| Formula | Space group | Case | Method | Remark | Result |
|---|---|---|---|---|---|
| Ba2SrAg | Pnma | (100) surface, 8.5 Å film | HLE17 | - | work function φ 2.36 eV |
| Bi3InSb2Te9 | Cm, #8 | free-standing 2D crystal, 1L | HSE06+D3(BJ) | doubtful | conduction-band effective mass 0.65 m_e |
| Cd5S3Se2 | Immm | Cl substituting for S (site 1 of 2), 1 in 9 | DFT-LDA | doubtful: it includes the strain energy of another functional's geometry | energy of substitution -1.02 eV |
| ordered Cd0.6Hg0.4Se | R3m, #160 | (11-20) slab, 4.3 Å slab | DFT (PBEsol) | - | electron affinity χ 4.00 eV |